DFT results

HSE06-D3(BJ)//r2SCAN+rVV10 gives MoCl5 adsorbed on a full inhibitor layer of acetylacetone (enol) (bound by Hacac + OH* → C5H7O2* + H2O; 2.8 per nm²), less one molecule per cell, on wurtzite-type CoO(0001) surface with a bridging OH coverage of 5.7 nm⁻² (model of the native oxide of Co) (1.40 nm² cell) (remark: not checked against measurements; a surface atom is drawn up, over an unknown barrier; includes a rearrangement of the surface; its electronic state is in doubt) a molecular adsorption energy (negative if bound) of -5.00 eV.

optB88-vdW//r2SCAN+rVV10 gives tetrakis(dimethylamido)titanium adsorbed on a full inhibitor layer of bis(dimethylamino)dimethylsilane (bound by SiMe2(NMe2)2 + H* → SiC4H12N* + C2H7N; 2.0 per nm²) on amorphous TiO2 with 4.1 OH per nm² (1.46 nm² cell) (remark: not checked against measurements; one patch of a glass that a learned potential made) a molecular adsorption energy (negative if bound) of -1.16 eV.

optB88-vdW//r2SCAN+rVV10 predicts that bis(ethylcyclopentadienyl)ruthenium adsorbed on a full inhibitor layer of butylphosphonic acid (bound by BuPO3H2 → PC4H10O3* + ½ H2; 5.4 per nm²) on Cu(111) (clean surface) (1.48 nm² cell) (remark: not checked against measurements) has a molecular adsorption energy (negative if bound) of -0.81 eV.

r2SCAN+rVV10 predicts that MoCl5 adsorbed on a full inhibitor layer of trimethoxy(propyl)silane (bound by Si(nPr)(OMe)3 → SiC5H13O2* + CH2O* + ½ H2; 2.0 per nm²) on W(110) (clean surface) (1.48 nm² cell) (remark: not checked against measurements; the reference layer relaxed to a lower form) has a molecular adsorption energy (negative if bound) of -2.56 eV.